Computed values

Within GGA-PBEsol, LuAgSe2 [P-421m] is found to have a hole effective mass mh* harmonically averaged over directions of 0.465 mₑ, an isotropic shear modulus μ (Hill approximation) of 31.05 GPa, a Young's modulus E in the Hill approximation of 79.87 GPa, an elastic modulus C11 of 97.81 GPa and an elastic modulus C12 of 45.38 GPa.
Pt3Si [C2/m, monoclinic] (biaxially strained by -1% in the (100) plane) was studied in HSE, where its calculated E_gap equals 0.0 eV.
MgAl2O4 [R3m] (-2.4% uniaxial strain along [11-20]) was studied in PET-OMat-S (machine-learned potential), where its strain energy Es equals 4.856 meV per atom and its uniaxial stress (tension positive) equals -6.747 GPa.
Within r²SCAN, LaBiAl2O6 [P4/mmm] is found to have a density of 7.711 g cm⁻³, a mean NN distance of 2.038 Å, a cell parameter a of 3.772 Å, a c-axis lattice parameter of 7.535 Å and an average nearest-neighbor distance at the 12-coordinate Bi site of 2.664 Å.
Within PET-MAD-S 1.6 (machine-learned potential), CsAsCl6 [R-3m, rhombohedral] is found to have a B0 of 11 GPa.
U2Mo [I4/mmm, tetragonal] was studied in MACE-MPA-0 (machine-learned potential), where its V/N equals 19 Å³ per atom.
Within r2SCAN+D3(BJ), WV2S2Se4 [P3m1] (no spin) (remark: doubtful: it includes the strain energy of another functional's geometry) is found to have an energy relative to the solution obtained from ferromagnetic initial spins of 170.6 meV per V atom.
Ru3Ag2NiAl2 [P4/mmm, tetragonal] was studied in GGA-PBEsol, where its formation energy per atom equals 0.1 eV/atom.
Sc4Si3GeO14 [R-3m] was studied in HSE, where its V/N equals 9 Å³ per atom.
CrW2CN2 [I4/mmm, tetragonal] was studied in PET-OMat-S (machine-learned potential), where its isotropic shear modulus μ (Hill approximation) equals 147.9 GPa, its Young's modulus E in the Hill approximation equals 384.5 GPa, its elastic modulus C11 equals 571.7 GPa, its elastic modulus C12 equals 250.8 GPa, its elastic modulus C13 equals 180.4 GPa and its elastic modulus C33 equals 531.6 GPa.
CaMgPd2Si2 [P-3m1, trigonal] was studied in PET-OMAD-S (machine-learned potential), where its B0 equals 86 GPa.
C12H24N2S2 [P-1, triclinic] (at 3 GPa) was studied in HSE06+D3(BJ) (remark: doubtful: the cell isn't fully relaxed), where its electron effective mass m* equals 2.62 mₑ.